PtNi3AuZn3 [P-4m2]
functional: DFT-PBE
a: 3.768 Å
length of lattice vector c: 7.551 Å
density: 11.84 g/cm^3
mean nearest-neighbor separation: 2.654 Å
shortest center-to-vertex distance in the Pt coordination polyhedron: 2.664 Å
largest Pt–ligand distance in the first coordination shell: 2.687 Å

Al5Mg2 [I4/mmm, No. 139], uniaxially strained by -1.2% along [110]
functional: DFT-PBEsol
a: 2.916 Å
length of lattice vector c: 29.02 Å
density: 2.470 g/cm^3
mean nearest-neighbor separation: 2.861 Å
shortest center-to-vertex distance in the Mg coordination polyhedron: 2.916 Å
largest Mg–ligand distance in the first coordination shell: 3.019 Å

Zn2GeP2I2 [C2, No. 5]
functional: DFT-PBE
a: 7.871 Å
unit-cell edge length b: 11.99 Å
length of lattice vector c: 5.634 Å
density: 4.340 g/cm^3
mean nearest-neighbor separation: 2.444 Å
β (conventional cell): 131.6 deg

AlB2P2As [P3m1, No. 156]
functional: DFT-PBEsol
a: 3.345 Å
length of lattice vector c: 8.980 Å
density: 3.540 g/cm^3
mean nearest-neighbor separation: 2.070 Å
shortest center-to-vertex distance in the Al coordination polyhedron: 2.348 Å
largest Al–ligand distance in the first coordination shell: 2.370 Å

α-cristobalite GeO2, uniaxially strained by +0.5% along [110]
functional: DFT-PBEsol
a: 4.989 Å
length of lattice vector c: 7.179 Å
density: 3.889 g/cm^3
mean nearest-neighbor separation: 1.753 Å
shortest center-to-vertex distance in the Ge coordination polyhedron: 1.753 Å
largest Ge–ligand distance in the first coordination shell: 1.756 Å
measured: unstrained GeO2 (amorphous): density 3.63 g/cm³ (290 K); unstrained GeO2 (α-cristobalite type, P41212): a = 4.99, c = 7.06 Å

VTi2HfO8 [Pmmm, No. 47], uniaxially strained by -2% along [001]
functional: DFT-PBEsol
a: 3.036 Å
unit-cell edge length b: 6.514 Å
length of lattice vector c: 6.413 Å
density: 5.934 g/cm^3
mean nearest-neighbor separation: 1.942 Å
shortest center-to-vertex distance in the O coordination polyhedron: 1.916 Å

PdCo3B2 [Fmm2, No. 42], uniaxially strained by -1.5% along [001]
functional: DFT-PBEsol
a: 4.345 Å
unit-cell edge length b: 7.228 Å
length of lattice vector c: 7.002 Å
density: 9.209 g/cm^3
mean nearest-neighbor separation: 2.138 Å
shortest center-to-vertex distance in the Co coordination polyhedron: 2.115 Å

GeSi4C4Sn [P3m1], at 2 GPa
functional: rev-vdW-DF2
a: 3.080 Å
length of lattice vector c: 15.91 Å
density: 4.470 g/cm^3
mean nearest-neighbor separation: 1.979 Å
shortest center-to-vertex distance in the Ge coordination polyhedron: 2.491 Å
largest Ge–ligand distance in the first coordination shell: 2.491 Å